compound, system, method, remark, result
nitrogen interstitial close to the amorphous Al2O3/amorphous InGa3Zn2O8 interface, "0.7 Å into the amorphous InGa3Zn2O8 from interface 2, bonded to 1 In + 2 O at charge +3, bonded to 1 Ga + 1 O + 2 Zn at charge -1", r2SCAN, one site in one model; includes a wider rearrangement of the stack; not converged with the cell's size; the same calculation in HSE06 missed its lab check, effective correlation energy U_eff at charge state +2 0.70 eV
near-interface V_C at the polar faces of 4H-SiC under nitrided SiO2, "1.3 Å into the 4H-SiC from interface 1, the Si face, (0001), of 4H-SiC against nitrided SiO2, at a site bonded to 4 Si", HSE06, one site in one model; this method missed its lab check, effective correlation energy U_eff at charge state -1 0.32 eV
fluorine interstitial close to the amorphous HfO2/amorphous InGaZn4O7 interface, "4.6 Å deep in the amorphous HfO2 measured from interface #1, number of Hf bonds 2 for charge +1 e and 3 for charge -1 e", r2SCAN, one site in one model; includes a wider rearrangement of the stack; involves a charge at which the stack's own anions bond to each other; its depth differs with its charge; the same calculation in HSE06 missed its lab check, effective correlation energy U_eff at charge state 0 -0.17 eV
oxygen interstitial close to the amorphous SiO2/amorphous InGaZnO4 interface, "in a-InGaZnO4 4.7 Å from interface 1, nearest neighbours 1 Ga + 1 In + 1 O when q = +2, 2 Ga + 2 In when q = -2", HSE06, one site in one model; includes a wider rearrangement of the stack; the defect moves or rebonds away from this site; not converged with the cell's size; its depth differs with its charge; this method missed its lab check, effective correlation energy U_eff at charge state 0 1.70 eV